Computed values

CuPd(110) on Li2O(111) (antifluorite structure) / r²SCAN+rVV10 (remark: this method failed a lab check: a work of adhesion's change between two substrates) / separation work: 0.83 J m-2 / effective work of adhesion min(W$_{sep}$, 2γ_metal): 0.83 J m-2 / equilibrium wetting angle θ$_{eq}$: 125 deg
TmIn$_{3}$(100) grown on Bi$_{4}$Si$_{3}$O$_{12}$(100) / r²SCAN+rVV10 (remark: this method failed a lab check: work of separation) / ideal work of separation (W$_{sep}$): 2.37 J m-2
TiCoSb(110) grown on ZnSnP$_{2}$(110) / r²SCAN+rVV10 / ideal work of separation (W$_{sep}$): 2.63 J m-2 / shortest interfacial contact distance: 2.17 Å / interfacial dipole: -0.30 eV
tetragonal MoO$_{2}$(100) grown on AgTaF$_{6}$(102) / r²SCAN+rVV10 (remark: this method failed a lab check: work of separation) / ideal work of separation (W$_{sep}$): 0.92 J m-2
CoPt(101) grown on CrI$_{3}$(0001) / r²SCAN+rVV10 (remark: this method failed a lab check: work of separation) / ideal work of separation (W$_{sep}$): 0.75 J m-2
NbC(100) grown on Pm(0001) / r²SCAN+rVV10 / ideal work of separation (W$_{sep}$): 2.67 J m-2 / shortest interfacial contact distance: 2.53 Å / ΔΦ (NbC relative to Pm): 0.36 eV
NaRhO$_{2}$(10$\bar{1}$4) grown on AgInTe$_{2}$(001) / r²SCAN+rVV10 / ideal work of separation (W$_{sep}$): 0.95 J m-2 / shortest interfacial contact distance: 2.25 Å / interfacial dipole: -1.76 eV
TeO$_{2}$(110) grown on CaI$_{2}$(0001) / r²SCAN+rVV10 / ideal work of separation (W$_{sep}$): 0.21 J m-2 / shortest interfacial contact distance: 2.25 Å / interfacial dipole: -0.43 eV
Si$_{2}$N$_{2}$O(110) grown on RbLuS$_{2}$(10$\bar{1}$4) / r²SCAN+rVV10 / ideal work of separation (W$_{sep}$): 1.09 J m-2 / shortest interfacial contact distance: 2.18 Å / interfacial dipole: 1.76 eV
SnSe$_{2}$(0001) grown on ZrSiO$_{4}$(100) / r²SCAN+rVV10 / ideal work of separation (W$_{sep}$): 0.30 J m-2 / shortest interfacial contact distance: 3.08 Å / interfacial dipole: 0.03 eV
TmMg(100) grown on Cu(100) / r²SCAN+rVV10 / ideal work of separation (W$_{sep}$): 2.89 J m-2 / shortest interfacial contact distance: 2.56 Å / ΔΦ (TmMg relative to Cu): -1.42 eV
SrCaGe(001) grown on BAs(110) / r²SCAN+rVV10 / ideal work of separation (W$_{sep}$): 0.99 J m-2 / shortest interfacial contact distance: 2.45 Å / interfacial dipole: -2.40 eV
YGa$_{2}$(10$\bar{1}$1) grown on ZrTe$_{3}$(001) / r²SCAN+rVV10 / ideal work of separation (W$_{sep}$): 1.00 J m-2 / shortest interfacial contact distance: 2.72 Å / ΔΦ (YGa$_{2}$ relative to ZrTe$_{3}$): -0.72 eV
P-3m1 La2O3(01-11) on R-3m NaInSe2(10-11) / r²SCAN+rVV10 / ideal work of separation (W$_{sep}$): 0.71 J m-2 / shortest interfacial contact distance: 2.54 Å / interfacial dipole: -0.12 eV
KZnF$_{3}$(100) grown on Bi$_{2}$O$_{2}$Se(103) / r²SCAN+rVV10 / ideal work of separation (W$_{sep}$): 0.95 J m-2 / shortest interfacial contact distance: 2.02 Å / interfacial dipole: 1.03 eV
Zr$_{5}$Al$_{3}$C(10$\bar{1}$0) grown on AlInN$_{2}$(100) [wurtzite (11-20)] / r²SCAN+rVV10 (remark: this method failed a lab check: work of separation) / ideal work of separation (W$_{sep}$): 2.92 J m-2
WN(0001) grown on YI$_{3}$(0001) / r²SCAN+rVV10 (remark: this method failed a lab check: work of separation) / ideal work of separation (W$_{sep}$): 0.34 J m-2
TiH$_{2}$(101) grown on AlGaAs$_{2}$(112) [zincblende (110)] / r²SCAN+rVV10 (remark: this method failed a lab check: work of separation) / ideal work of separation (W$_{sep}$): 0.99 J m-2
Ca$_{2}$Si(100) grown on WSe$_{2}$(0001) / r²SCAN+rVV10 / ideal work of separation (W$_{sep}$): 0.58 J m-2 / shortest interfacial contact distance: 2.94 Å / interfacial dipole: -1.49 eV
Ba$_{4}$Ta$_{2}$O$_{9}$(10$\bar{1}$2) grown on TbNiSb(100) / r²SCAN+rVV10 / ideal work of separation (W$_{sep}$): 1.05 J m-2 / shortest interfacial contact distance: 1.85 Å / interfacial dipole: -1.79 eV
CuZn(110) on Mo$_{2}$C(110) / r²SCAN+rVV10 / separation work: 3.20 J m-2 / effective work of adhesion min(W$_{sep}$, 2γ_metal): 3.20 J m-2 / equilibrium wetting angle θ$_{eq}$: 10 deg / interfacial separation: 1.86 Å
Sb$_{2}$S$_{3}$(100) grown on CoF$_{2}$(100) / r²SCAN+rVV10 / ideal work of separation (W$_{sep}$): 0.36 J m-2 / shortest interfacial contact distance: 2.41 Å / interfacial dipole: -1.25 eV
InOF(011) grown on Na$_{2}$HgO$_{2}$(001) / r²SCAN+rVV10 / ideal work of separation (W$_{sep}$): 0.64 J m-2 / shortest interfacial contact distance: 2.18 Å / interfacial dipole: 2.02 eV
Ba$_{2}$HfS$_{4}$(001) grown on Na$_{4}$OI$_{2}$(001) / r²SCAN+rVV10 / ideal work of separation (W$_{sep}$): 0.25 J m-2 / shortest interfacial contact distance: 3.09 Å / interfacial dipole: -0.12 eV